Calculated properties

With r2SCAN+rVV10, we obtain for the tetragonal (P42/nmc) phase of Hf0.5Zr0.5O2 doped with Er on 6.25% of cation sites, with 1.56% of the O sites vacant for charge compensation (Hf15Zr15Er2O63 SQS supercell, one configuration, matched to the polar phase's (111) plane at -2% biaxial strain, own lowest-energy orientation) (remark: the tetragonal cell is distorted, and is tetragonal only on average) an effective coordination number of Er of 7.6, a mean bond length of Er of 2.304 Å, an effective coordination number of Hf of 6.6, a mean bond length of Hf of 2.125 Å, an effective coordination number of Zr of 6.7 and a mean bond length of Zr of 2.153 Å. Calculations on the tetragonal (P42/nmc) phase of HfO2 doped with Er on 6.25% of cation sites, with 1.56% of the O sites vacant for charge compensation (Hf30Er2O63 SQS supercell, one configuration, matched to the polar phase's (001) plane at -2% biaxial strain, own lowest-energy orientation) with r2SCAN+rVV10 yield an effective coordination number of Er of 7.8, a mean bond length of Er of 2.293 Å, an effective coordination number of Hf of 6.8, a mean bond length of Hf of 2.132 Å, an effective coordination number of O of 3.5 and a mean bond length of O of 2.141 Å. With r2SCAN+rVV10, we obtain for the tetragonal (P42/nmc) phase of HfO2 doped with Er on 18.8% of cation sites, with 4.69% of the O sites vacant for charge compensation (zero external stress, random alloy modelled by one Hf26Er6O61 SQS) (remark: the tetragonal cell is distorted, and is tetragonal only on average; nearer to cubic than to tetragonal) an effective coordination number of Er of 7.2, a mean bond length of Er of 2.305 Å, an effective coordination number of Hf of 6.7, a mean bond length of Hf of 2.136 Å, an effective coordination number of O of 3.5 and a mean bond length of O of 2.158 Å. With r2SCAN+rVV10, we obtain for tetragonal (P42/nmc) ZrO2 with Er on 6.25% of the cation sites and compensating vacancies on 1.56% of the O sites (clamped to the polar phase's (001) plane at +2% biaxial strain, in its own lowest orientation, one quasi-random Zr30Er2O63 cell) (remark: the tetragonal cell is distorted, and is tetragonal only on average) an effective coordination number of Er of 7.4, a mean bond length of Er of 2.329 Å, an effective coordination number of Zr of 6.1, a mean bond length of Zr of 2.132 Å, an effective coordination number of O of 3.1 and a mean bond length of O of 2.141 Å. With r2SCAN+rVV10, we obtain for the tetragonal (P42/nmc) phase of Hf0.5Zr0.5O2 doped with Er on 6.25% of cation sites, with 1.56% of the O sites vacant for charge compensation (zero external stress, random alloy modelled by one Hf15Zr15Er2O63 SQS) an effective coordination number of Er of 7.7, a mean bond length of Er of 2.307 Å, an effective coordination number of Hf of 6.6, a mean bond length of Hf of 2.138 Å, an effective coordination number of Zr of 6.9 and a mean bond length of Zr of 2.162 Å.